Simulation summary

HfH2S [R3m] by HSE06 → calculated energy gap 1.1 eV